crystal, system, theory, remark, ⁶⁷Zn C_Q [MHz], η (EFG)
glassy InGaZnO₄, "Zn atom (neighbours O at 1.94, 1.96 and 2.08 Å; H at 1.58 Å; nearest metal Zn at 3.02 Å; 1.58 Å from the defect) at interstitial H (charge -1; as H on metal; nearest metals Zn at 1.6 Å, Zn at 1.7 Å, Zn at 3.0 Å, Ga at 3.1 Å and Zn at 3.2 Å)", HSE06 on r²SCAN geometries, such values missed their lab check; a learned potential made the glass; usually not the lowest form at this charge, -20.7, 0.60